Computed values

La2Ti3O8I2 in Pbcn was studied in hybrid DFT (HSE06), where its calculated least direct gap equals 2.99 eV.